First-principles data

* Ga at the Σ9 (221)[1-10] symmetric tilt grain boundary in fcc Ag, one solute atom per 0.76 nm²: RPBE (remark: the same calculation in r2SCAN missed its lab check) solute binding energy at the most stable site relative to a substitutional site in bulk Ag, negative if bound -0.15 eV
* BaTiO<sub>3</sub>(001) thin-film capacitor (polar tetragonal P4mm phase) with Ni-terminated NiAl(001) electrodes at zero bias (short circuit), monodomain ferroelectric of 17 cation planes with TiO<sub>2</sub> terminations, CsCl-type NiAl epitaxially strained to it, atomically sharp interfaces: PBEsol on r2SCAN+rVV10 geometries (remark: the same calculation in r2SCAN+rVV10 missed its lab check; carriers spilled into the film in r2SCAN+rVV10, so barriers and fields reflect a pinned band edge, not the interface; includes any change in the interface's bonding) ferroelectric modulation of the electron barrier height (polarisation away from minus towards the electrode) 0.31 eV
* TiN(111), with a full layer of O in the places of the next N, after adsorbing 3.2 F per nm², reaction 1/2 F2(g) → F(surface), surface area of 0.93 nm² per cell: rev-vdW-DF2//r2SCAN+rVV10 (remark: not checked against measurements; a rebuilt layer, which a real surface needn't reach) mean ΔE<sub>rxn</sub> from zero up to this coverage -3.92 eV
* a-Ga<sub>2</sub>O<sub>3</sub>, O atom (bonded to 3 Ga; 3.22 Å from the defect) at an O vacancy holding one H (charge -1; as H on metal; the missing O was bonded to 3 Ga; nearest metals Ga at 1.6 Å, Ga at 1.6 Å, Ga at 2.1 Å, Ga at 3.3 Å and Ga at 3.4 Å): r2SCAN (remark: such values missed their lab check; a learned potential made the glass; metals trap two of the electrons, and in HSE06 such forms are almost never as stable as charge +1) C_Q(¹⁷O) 5.34 MHz, quadrupolar asymmetry 0.26
* β-silicon nitride in P6<sub>3</sub>/m, complex of a hydrogen interstitial and a hydrogen interstitial, -1 charge state, S = 1/2, symmetry close to Cs: r2SCAN on HSE06 geometries (remark: this charge is never the stable one) total spin-up minus spin-down population of the H atoms 0.00 electrons, total spin-up minus spin-down population of the N atoms 0.36 electrons, total spin-up minus spin-down population of the Si atoms 0.64 electrons
* underdense amorphous InGaZnO<sub>4</sub> of density 4.75 g/cm³, Zn atom (bonded to 4 O; 3.91 Å from the defect) at an O vacancy (charge 0; the missing O was bonded to 2 In, 1 Ga and 1 Zn; nearest metals Ga at 2.0 Å, Zn at 2.5 Å, In at 2.6 Å, In at 2.9 Å and Zn at 3.3 Å): r2SCAN (remark: such values missed their lab check; a learned potential made the glass) ⁶⁷Zn C_Q 23.0 MHz, quadrupolar asymmetry 0.88
* gaseous ZnH(OiPr), name: hydrido(isopropoxo)zinc: ωB97M-V//ωB97X-D3(BJ) energy change of the cation on relaxation from the neutral geometry -0.37 eV
* the gas-phase ion-pair formation e⁻ + CO(OH)2 → HOCO2⁻ + H⁺ + e⁻, parent molecule: carbonic acid: PBE0-D3(BJ)//ωB97X-D3(BJ) (remark: not checked against measurements) thermochemical onset at 0 K 14.66 eV
* gas-phase dissociative ionization e⁻ + BH2(OMe) → BH2 + OCH3⁺ (rearranged) + 2 e⁻: r2SCAN-D4//ωB97X-D3(BJ) (remark: not checked against measurements) thermochemical onset at 0 K 13.11 eV
* the reaction AlBrCl3* → AlBrCl2* + Cl* on Al-terminated γ-TiAl(110): optB88-vdW//rev-vdW-DF2 (remark: this method puts whole depositions too far uphill) ΔE<sub>r</sub> (each adsorbed species calculated separately) -0.28 eV
* initially bare Cu(111), after adsorbing 13.7 O per nm², 0.66 nm² cell: r2SCAN+rVV10 (remark: a rebuilt layer, which a real surface needn't reach) mean Bader charge before the modification, lifted surface Cu bonded to 2 O of the added atoms -0.03 e, mean Bader charge of lifted surface Cu bonded to 2 O from the added atoms, after modification 0.65 e, bond length d<sub>avg</sub> before modification (unbroken backbonds to Cu neighbors, lifted surface Cu coordinated to 2 added O) 2.518 Å, mean Cu–Cu back-bond length after modification (intact bonds, lifted surface Cu bound to 2 added O) 2.701 Å
* L12 Al3Zr in Pm-3m, r2SCAN structure: r2SCAN with spin–orbit coupling + Boltzmann transport with a constant relaxation time (remark: the same calculation in r2SCAN missed its lab check on Hall coefficients for a constant mean free path) weak-field ordinary Hall coefficient at 295 K -2.15 ×10⁻¹⁰ m³/C
* Ni(PF<sub>3</sub>)<sub>4</sub> on Ni/Si-terminated NiSi(111) with 2.6 preadsorbed Si atoms per nm², in-plane cell area 1.54 nm²: rev-vdW-DF2 intra-adsorbate Ni–P bond length 2.10 Å, intra-adsorbate F–P bond length 1.58 Å
* the aqueous cleavage of the Si-O bond of Si(OH)3-OSi(OH)3 (a cluster model of SiO2) by HO2⁻ (keeping its O-O bond), 3 further explicit waters, etchant at 1 mol/L, associative path: r2SCAN-D4/SMD//B3LYP-D4 (remark: this method missed its lab check; the change with temperature is unreliable) log10 k (Eyring, per bond, k in s⁻¹, 80 °C, 1 M etchant) 4.0
* near-interface Ga dangling bond with three N back-bonds at Al<sub>2</sub>SiO<sub>5</sub>/GaN(0001), Ga-face GaN(0001)/Al<sub>2</sub>SiO<sub>5</sub>, interface no. 1, 0.8 Å on the GaN side: TASK (remark: one site in one model; shallow levels aren't counted) equilibrium trap charge state with the Fermi level at E<sub>v</sub> of GaN 1 e, stable defect charge state at E<sub>F</sub> = E<sub>C</sub> of GaN 0.00 e
* the gas-phase reaction Hf(CH3)2Cp2 + cyclo[NHSiH2NHSiH2] → Hf(cyclo[NSiH2NHSiH2])(CH3)Cp2 + CH4, second reactant: a molecular model of a silazane ring of two Si; surface modeled: silicon nitride: PBE0-D3(BJ)//ωB97X-D3(BJ) (remark: not checked against measurements; a structure keeps a stray imaginary mode) activation enthalpy ΔH‡ at 298 K for the singlet pathway from isolated reactants 35.3 kJ mol⁻¹
* pair of neutral As and Tc atoms in vacuum, head-on impact, CM-frame energies, lowest electronic state obtained: scalar-relativistic CCSD(T) (remark: not checked against measurements) classical turning point at 3000 eV 0.4501 Å
* HfO<sub>2</sub>(-111) (monoclinic, hydroxylated, 2.3 terminal OH nm⁻² + 2.3 bridging OH nm⁻²), C atom (in C10H10ClHf; bonded to H, 2 C and Hf; one of 10 alike) of the adsorbed product of the step O-H* + HfCp2Cl2 → O-Hf(C5H5)2Cl* + HCl, at a coverage of 0.76/nm²: HSE06 ΔSCF on r2SCAN+rVV10 geometries (remark: not checked against measurements; the product may have lower forms) core-level C 1s binding-energy shift (relative to C bonded to H, 2 C and Hf in gaseous HfCp2Cl2) -0.61 eV
* wurtzite CoO(0001) with 5.7 bridging OH per nm² (a model of cobalt's native oxide), full inhibitor layer of aniline (bound by aniline + OH* → C6H6N* + H2O), 1.40 nm² cell, 3.6 molecules per nm²: rev-vdW-DF2//r2SCAN+rVV10 (remark: r2SCAN+rVV10 missed its lab check on layers' densities and losses; this method nearly closes the oxide's gap) mean ΔE<sub>rxn</sub> per molecule -0.09 eV
* SiH(NMe2)3 adsorbed on hydroxylated anatase TiO2(001), with 4.7 terminal OH per nm², molecularly adsorbed at 0.78 per nm²: HSE06-D3//r2SCAN+rVV10 (remark: not checked against measurements; the real surface's reconstruction is left out; at best metastable, as a reacted form is lower in r2SCAN+rVV10) E<sub>slab</sub>+ads − E<sub>slab</sub> − E<sub>ads</sub>,free -1.10 eV
* Ni2Si in Pnma, free-standing 0.35 nm thick (001) film, 6 atomic layers, both faces Ni-terminated and cut 0.64 Å above the next Si layer, 300 K, current along [100]: r2SCAN (remark: not checked against measurements) Sharvin conductance per unit width with E<sub>F</sub> shifted by -0.2 eV 3.33 G₀/nm, Sharvin conductance per unit width with E<sub>F</sub> shifted by -0.1 eV 3.58 G₀/nm, Sharvin conductance per unit width with E<sub>F</sub> shifted by +0.1 eV 2.55 G₀/nm, Sharvin conductance per unit width with E<sub>F</sub> shifted by +0.2 eV 2.23 G₀/nm
* NbSi<sub>2</sub> (niobium disilicide) in P6<sub>2</sub>22, 0.2 atomic percent excess silicon: RPBE + dilute-defect thermodynamics (remark: the same calculation in r2SCAN missed its lab check on diffusion in compounds) E<sub>a</sub>,eff for V_Si-mediated diffusion along [001] at 300 °C (formation + migration) 3.99 eV, total effective activation energy Q<sub>c</sub> for diffusion parallel to the c axis by the Nb antisite/vacancy defect pair at 300 °C, sum of formation and migration terms 9.68 eV, E<sub>a</sub>,eff for Nb_i-mediated diffusion along [001] at 300 °C (formation + migration) 8.59 eV, E<sub>a</sub>,eff for Si_i-mediated diffusion along [001] at 300 °C (formation + migration) 2.68 eV
* amorphous In-Ga-Zn oxide (In:Ga:Zn = 1:1:4), O atom (of a hydroxyl; neighbours Ga at 1.89 Å (which has 4 O), Zn at 2.05 Å (3 O), Zn at 2.26 Å (5 O); H at 0.976 Å; 0.98 Å from the defect) at interstitial H (charge -1; as a hydroxyl; nearest metals Zn at 2.4 Å, Zn at 2.5 Å, Ga at 2.5 Å, Ga at 2.8 Å and In at 3.2 Å): LAK ΔSCF on r2SCAN geometries (remark: a learned potential made the glass; it may ionize in a larger cell; metals trap two of the electrons, and in HSE06 such forms are almost never as stable as charge +1; includes a lasting rearrangement of the glass; without the cell's charged background, about 0.2 eV higher per unit of positive charge) oxygen 1s core-level binding energy minus its mean value in the film without defects 1.59 eV
* decomposition CoCl* ⟶ Co* + Cl* over Al/Co-terminated CoAl(110): rev-vdW-DF2 (remark: this method missed its lab check; the program warned about an electronic state) E<sub>a</sub> from the adsorbed reactant 0.44 eV